Calculated properties

With r²SCAN+rVV10, from the Fermi surface, we obtain for Li₅Si₂ [#166] a mean plasma frequency of 4.49 eV.